Calculated properties

HfZrSi₂ (Amm2, orthorhombic), As on the Si site (next to 4 Hf, 2 Si and 3 Zr), 1 in 12 by r2SCAN → lattice parameter a 3.771 angstrom, unit-cell edge length b 3.730 angstrom, c-axis length 9.846 angstrom, avg. dopant–NN distance (9 neighbors) 2.731 angstrom, ΔV/V (per-atom volumes) 0.553 %
MgGa (P-6m2) by r2SCAN → lattice parameter a 3.179 angstrom, c-axis length 4.425 angstrom
WPd₂ (I4/mmm, tetragonal) by r2SCAN → lattice parameter a 2.755 angstrom, c-axis length 11.94 angstrom
RbMgCrF₆ (P312, trigonal), Ni on the Cr site, 1 in 6 by r2SCAN → lattice parameter a 5.216 angstrom, c-axis length 6.111 angstrom, ΔV/V (per-atom volumes) -0.132 %
MgPd₄Sb (C2/m, monoclinic) by PBEsol → lattice parameter a 4.591 angstrom, unit-cell edge length b 9.049 angstrom, c-axis length 4.619 angstrom
kesterite CZGeS (I-4, tetragonal), Pd on the Cu site (site 1 of 2), 1 in 8 by r2SCAN → lattice parameter a 5.303 angstrom, c-axis length 10.64 angstrom, avg. dopant–NN distance (4 neighbors) 2.377 angstrom, ΔV/V (per-atom volumes) 0.890 %
In₃AsSSe₂ (Pmn2₁, orthorhombic) by HSE06 → lattice parameter a 4.149 angstrom, unit-cell edge length b 16.73 angstrom, c-axis length 5.976 angstrom, mass density 4.879 g/cm3, mean NN distance 2.542 angstrom, minimum atomic pair distance r_min 2.502 angstrom
CrIr₂Zn (P4/mmm, tetragonal) by PBEsol → lattice parameter a 2.721 angstrom, c-axis length 7.094 angstrom, mass density 15.86 g/cm3, mean NN distance 2.586 angstrom, minimum atomic pair distance r_min 2.553 angstrom
Pt₂SnSi₂ (P6₃/mmc, hexagonal), Al on the Sn site, 1 in 8 by r2SCAN → lattice parameter a 4.043 angstrom, c-axis length 12.33 angstrom, avg. dopant–NN distance (6 neighbors) 2.715 angstrom, ΔV/V (per-atom volumes) -0.944 %
Mg₂ZnAs₂ (P3m1, trigonal), Be on the Mg site (6-fold site), 1 in 12 by r2SCAN → lattice parameter a 4.116 angstrom, c-axis length 6.826 angstrom, avg. dopant–NN distance (6 neighbors) 2.536 angstrom, ΔV/V (per-atom volumes) 0.385 %
InGa₅S₆ (P3m1, trigonal), Cd on the In site, 1 in 4 by r2SCAN+D3(BJ) → lattice parameter a 3.643 angstrom, c-axis length 23.26 angstrom, avg. dopant–NN distance (4 neighbors) 2.516 angstrom, ΔV/V (per-atom volumes) -0.301 %
Ga3PAs2 (P3m1), Te substituting for P (site 2 of 2), 25% Te by r2SCAN → lattice parameter a 3.987 angstrom, c-axis length 19.88 angstrom, avg. dopant–NN distance (4 neighbors) 2.720 angstrom, ΔV/V (per-atom volumes) 4.234 %